Q: What does r²SCAN give for PdAg$_2$Zn in P4/mmm?
A: The real dielectric function ε$_1$(633 nm) is -11 and the ε″(633 nm) is 16.

Q: What does r²SCAN give for Ga$_5$Al$_6$ in C2/m?
A: The real dielectric function ε$_1$(633 nm) is -57 and the ε″(633 nm) is 25.

Task: estimate the r²SCAN result for YRhPdSn in F$\bar{4}$3m.
Answer: real dielectric function ε$_1$(633 nm) -1.9 and ε″(633 nm) 11

Task: estimate the r²SCAN result for RhGaGe in Ima2.
Answer: real dielectric function ε$_1$(633 nm) -9.2 and ε″(633 nm) 16

Task: estimate the r²SCAN result for HoTl in Pm$\bar{3}$m.
Answer: real dielectric function ε$_1$(633 nm) -5.4 and ε″(633 nm) 26

Task: estimate the r²SCAN result for Zr$_2$Cu$_2$P$_3$ in C2/m.
Answer: real dielectric function ε$_1$(633 nm) 6.5 and ε″(633 nm) 18

Task: estimate the r²SCAN result for Mg$_5$Au$_2$Ga in Pbam.
Answer: real dielectric function ε$_1$(633 nm) -24 and ε″(633 nm) 21

Task: estimate the r2SCAN+rVV10 result for Te in Pnnm.
Answer: real dielectric function ε$_1$(633 nm) 0.23 and ε″(633 nm) 14

Task: estimate the r2SCAN+rVV10 result for Cs3In2I5Br2 in I4/mmm.
Answer: real dielectric function ε$_1$(633 nm) 3.1 and ε″(633 nm) 0.13

Task: estimate the r²SCAN result for V6RhAs in Pm-3.
Answer: real dielectric function ε$_1$(633 nm) -13 and ε″(633 nm) 35

Q: What does r²SCAN give for Pt$_3$Zn in C2/m?
A: The real dielectric function ε$_1$(633 nm) is -11 and the ε″(633 nm) is 20.

Task: estimate the r²SCAN result for HfPd6Zn in P4/mmm.
Answer: real dielectric function ε$_1$(633 nm) 10 and ε″(633 nm) 30